Calculations on a •As≡Ga2Al dangling bond with an added F, near the Al2O3/GaAs(001) interface with As termination (1.0 Å from interface 2 on the GaAs side, bottom As-terminated GaAs(001) surface in contact with Al2O3) with r²SCAN (remark: one site in one model; the site was built around H, so may be tight; a lower structure may be missing; the passivant doesn't stay bonded at the defect; the defect moves or rebonds away from this site; not checked against measurements) yield a ΔE_b (positive if bound) with respect to F_i 8.9 Å deep in the GaAs, E_F = E_CBM(GaAs) of 1.98 eV.